First-principles data

1. GeSi3C3Sn [Pmm2]: LAK electronic density of states near the Fermi level (within about 0.2 eV) 0.140 states/eV per atom
2. CrTiN2 [P4/mmm], +3.6% uniaxial strain along [001]: r²SCAN electronic density of states near the Fermi level (within about 0.2 eV) 0.326 states/eV per atom, mean Fermi velocity ⟨vF⟩ 5.761 10⁵ m/s, spin polarization around the Fermi energy -13.14 %, highest spin magnetic moment among all atomic sites 2.768 Bohr magnetons, elastic strain energy 18.18 meV/atom, tension-positive uniaxial stress 16.12 GPa
3. tetragonal Pd4Se [P-421c, No. 114]: r²SCAN electronic density of states near the Fermi level (within about 0.2 eV) 0.454 states/eV per atom
4. GeSc2Se2Te2, 2D sheet, biaxial in-plane strain ε = +0.5%: rev-vdW-DF2 electronic density of states near the Fermi level (within about 0.2 eV) 0.280 states/eV per atom, elastic strain energy 0.302 meV/atom, mean in-plane 2D stress (positive = tensile) 0.605 N/m
5. cubic Hg3Zn [Pm-3m, No. 221]: PW91 electronic density of states near the Fermi level (within about 0.2 eV) 0.358 states/eV per atom, mean Fermi velocity ⟨vF⟩ 9.897 10⁵ m/s
6. trigonal CaTi2PAs [P3m1, No. 156], under 4 GPa: r²SCAN electronic density of states near the Fermi level (within about 0.2 eV) 1.052 states/eV per atom
7. Ba2TiNbO6 [Fm-3m], at 8 GPa: PBEsol electronic density of states near the Fermi level (within about 0.2 eV) 0.201 states/eV per atom
8. YHf2Zr [P-6m2]: vdW-DF-C09 electronic density of states near the Fermi level (within about 0.2 eV) 0.909 states/eV per atom, mean Fermi velocity ⟨vF⟩ 2.694 10⁵ m/s
9. tetragonal TaNbCN [P4/mmm, No. 123], under biaxial strain of -2.4% in the (100) plane: revPBE electronic density of states near the Fermi level (within about 0.2 eV) 0.392 states/eV per atom, mean Fermi velocity ⟨vF⟩ 8.749 10⁵ m/s
10. hexagonal VSi2: r²SCAN electronic density of states near the Fermi level (within about 0.2 eV) 0.542 states/eV per atom
11. orthorhombic NbTi3Si2Ge2 [Pmmm, No. 47], uniaxial [001] strain of +1.5%: LDA electronic density of states near the Fermi level (within about 0.2 eV) 0.625 states/eV per atom, elastic strain energy 1.430 meV/atom, tension-positive uniaxial stress 1.893 GPa
12. orthorhombic IrNiGe2 [Pmn21, No. 31], under biaxial strain of +1% in the (001) plane: PBE (remark: doubtful) electronic density of states near the Fermi level (within about 0.2 eV) 0.205 states/eV per atom
13. hexagonal Ru5Ir [P-6m2, No. 187]: PBEsol electronic density of states near the Fermi level (within about 0.2 eV) 0.808 states/eV per atom
14. WC-type NbN [P-6m2, No. 187], under biaxial strain of -1.2% in the (10-10) plane: revTPSS electronic density of states near the Fermi level (within about 0.2 eV) 0.107 states/eV per atom, elastic strain energy 7.509 meV/atom, mean biaxial stress (tension positive) -9.113 GPa
15. cubic Mo6PtAl [Pm-3, No. 200], uniaxial [110] strain of -3%: PBEsol electronic density of states near the Fermi level (within about 0.2 eV) 0.526 states/eV per atom, elastic strain energy 13.82 meV/atom, tension-positive uniaxial stress -9.797 GPa
16. FeCoPdCu [Pmmm]: PBE electronic density of states near the Fermi level (within about 0.2 eV) 0.799 states/eV per atom, mean Fermi velocity ⟨vF⟩ 2.966 10⁵ m/s, spin polarization around the Fermi energy -60.70 %, highest spin magnetic moment among all atomic sites 2.938 Bohr magnetons
17. orthorhombic TaW2 [Fmmm, No. 69], uniaxial [001] strain of +2.4%: PW91 electronic density of states near the Fermi level (within about 0.2 eV) 0.445 states/eV per atom, mean Fermi velocity ⟨vF⟩ 7.945 10⁵ m/s
18. Zn5In3 [P3m1]: rSCAN electronic density of states near the Fermi level (within about 0.2 eV) 0.359 states/eV per atom
19. orthorhombic Sr2Zr2P3Cl3 [Amm2, No. 38], under 1 GPa: PBEsol (remark: doubtful) electronic density of states near the Fermi level (within about 0.2 eV) 0.107 states/eV per atom
20. trigonal TaMoN2 [P-3m1, No. 164], under biaxial strain of +0.8% in the (10-10) plane: BLYP electronic density of states near the Fermi level (within about 0.2 eV) 0.443 states/eV per atom, mean Fermi velocity ⟨vF⟩ 5.561 10⁵ m/s, elastic strain energy 2.652 meV/atom, mean biaxial stress (tension positive) 4.874 GPa
21. Ti [Fm-3m]: WC electronic density of states near the Fermi level (within about 0.2 eV) 1.649 states/eV per atom, mean Fermi velocity ⟨vF⟩ 3.563 10⁵ m/s, arithmetic mean of the Voigt and Reuss shear moduli 36.48 GPa, Hill-averaged Young's modulus 99.13 GPa, elastic modulus C11 140.0 GPa, elastic modulus C12 105.4 GPa; vs measured: Ti (alpha, P63/mmc): Young's modulus 105 GPa (polycrystal); Ti (α, P63/mmc): shear modulus 42 GPa (300 K)
22. tetragonal SrSc2PbO6 [P4/mmm, No. 123], under 2 GPa: r²SCAN electronic density of states near the Fermi level (within about 0.2 eV) 0.958 states/eV per atom
23. rhombohedral Ru2CoAgAl4 [R-3m, No. 166]: RPBE electronic density of states near the Fermi level (within about 0.2 eV) 0.420 states/eV per atom
24. Zr2InC MAX phase, under biaxial strain of +2% in the (0001) plane: rSCAN (remark: doubtful: the average over energy may be far from the value at the Fermi level itself, and can even change the other way) electronic density of states near the Fermi level (within about 0.2 eV) 0.275 states/eV per atom
25. HfVC [P3m1]: PBEsol electronic density of states near the Fermi level (within about 0.2 eV) 1.081 states/eV per atom, mean Fermi velocity ⟨vF⟩ 2.100 10⁵ m/s, spin polarization around the Fermi energy -6.65 %, highest spin magnetic moment among all atomic sites 0.186 Bohr magnetons
26. AgIn [P3m1]: PW91 electronic density of states near the Fermi level (within about 0.2 eV) 0.341 states/eV per atom, mean Fermi velocity ⟨vF⟩ 10.14 10⁵ m/s
27. cubic PdAu2Sn [F-43m, No. 216]: PBE electronic density of states near the Fermi level (within about 0.2 eV) 0.357 states/eV per atom, mean Fermi velocity ⟨vF⟩ 8.838 10⁵ m/s
28. cubic ScMg [Pm-3m, No. 221], using the ScAg cell parameters: r²SCAN+SOC electronic density of states near the Fermi level (within about 0.2 eV) 1.014 states/eV per atom, mean Fermi velocity ⟨vF⟩ 3.718 10⁵ m/s
29. cubic MoSn [P213, No. 198]: LDA+SOC electronic density of states near the Fermi level (within about 0.2 eV) 0.986 states/eV per atom
30. tetragonal Pd3In2AlI2 [I-4m2, No. 119]: PBE+D3(BJ) electronic density of states near the Fermi level (within about 0.2 eV) 0.272 states/eV per atom
31. orthorhombic Ta2Nb2VN5 [Imm2, No. 44]: PBE electronic density of states near the Fermi level (within about 0.2 eV) 0.426 states/eV per atom
32. AuSn8Sb [C222], +1.5% biaxial strain in the (100) plane: PBE (remark: doubtful) electronic density of states near the Fermi level (within about 0.2 eV) 0.536 states/eV per atom, elastic strain energy 2.341 meV/atom